First-principles data

Compound, Case, Theory, Remark, net potential-energy increase ΔEp after 18.22 fs [eV], net potential-energy increase ΔEp after 35.48 fs [eV], net potential-energy increase ΔEp after 53.48 fs [eV], net potential-energy increase ΔEp after 74.48 fs [eV], net potential-energy increase ΔEp after 101.36 fs [eV], net potential-energy increase ΔEp after 140.9 fs [eV]
"fluorinated monoclinic HfO2(-111), with 18.3 F per nm²", "recoil ejection of HfF from the surface, kick 25° from the outward normal at a random open azimuth to the group HfF as a whole, which has 3 Hf-O and 4 Hf-F bonds to the surface and whose Hf lies 1.78 Å below the highest atom, 1.31 nm² cell at 0 K, one trajectory after a recoil of 13.0 eV", r2SCAN molecular dynamics, "may be off, as the trajectory didn't conserve energy well", 1.71, 3.21, 4.33, 5.80, 6.53, 6.85